Calculated properties

r²SCAN gives In2TeS [Fmmm] a longest distance from Te to its first shell of neighbours of 2.816 Å. PBE predicts that CdHgSeTe [Pmm2] has a longest distance from Te to its first shell of neighbours of 2.845 Å. PBE+D3(BJ) predicts that TiMoTe4 [P21/m] (-1.5% biaxial strain in the (001) plane) has a longest distance from Te to its first shell of neighbours of 2.798 Å and a strain normal to the (001) plane of 1.668 %. PBEsol gives W2TeMoO12 [Pmmm] (P = 4.5 GPa) a longest distance from Te to its first shell of neighbours of 1.893 Å and a change in volume of -1.876 %.